At the RPBE//rev-vdW-DF2 level, Co(tmeda) adsorbed on Si-terminated CoSi2(111) precovered with 2.7 Co per nm² (1.12 nm² cell, tmeda: tetramethylethylenediamine) (remark: the same calculation in rev-vdW-DF2 missed its lab check on clean surfaces) shows a formation energy (against Co(s), CH4(g), NH3(g) and H2(g)) of 6.52 eV and a change in adsorption energy from the clean surface (positive if weaker) of -0.07 eV.
At the r²SCAN level, F on O's site in amorphous In-Ga-Zn oxide (In:Ga:Zn = 2:1:1) (at an O site originally bonded to Ga at 1.87 Å, In at 2.10 Å, In at 2.25 Å, Fermi level at the conduction band minimum, against ½F2 and ½O2) (remark: a learned potential made the glass; not checked against measurements; one site in one model) shows a formation energy (charge +1) of -1.31 eV.